First-principles data

r2SCAN+rVV10 predicts that RhIrSrB₂ (space group I-4m2) has a near-Fermi-level density of states (DOS, window half-width ≈ 0.2 eV) of 0.125 states/eV per atom.

rMS-RPBEl gives Ge₃Si (space group R3m) (+2% isotropic strain within the (0001) plane) an average volume per atom of 23.2 Å³ per atom.